First-principles data

Within rev-vdW-DF2, the step in which adsorbed Rh(C<sub>2</sub>H<sub>5</sub>)F<sub>5</sub> and adsorbed H react to give adsorbed RhF<sub>5</sub> and adsorbed C<sub>2</sub>H<sub>6</sub> on Rh(111) (remark: this method missed its lab check; only an estimate, as no saddle converged) is found to have a ΔE‡ from the separately adsorbed reactants of 1.45 eV.
Within optB88-vdW//rev-vdW-DF2, the reaction acac* + HI* → Hacac* + I* on Mo(110) (Hacac: acetylacetone (enol), acac: acetylacetonate) (remark: the same calculation in rev-vdW-DF2 missed its lab check) is found to have a ΔE‡ from the separately adsorbed reactants of 0.06 eV.
the reaction acac* + NH3* → Hacac* + NH2* on Ru(10-11) (Hacac: acetylacetone (enol), acac: acetylacetonate) was studied in RPBE//rev-vdW-DF2, where its ΔE‡ from the separately adsorbed reactants equals 1.11 eV.
Within rev-vdW-DF2, the reaction IrCp(CO)2* + O* → Ir(CO)2* + cyclo[CH(O)CHCHCHCH]* on Ir(211) (remark: this method missed its lab check; a pose with a barely broken bond is lower; a much lower path may exist; only an estimate, as no saddle converged) is found to have a ΔE‡ from the separately adsorbed reactants of 2.47 eV.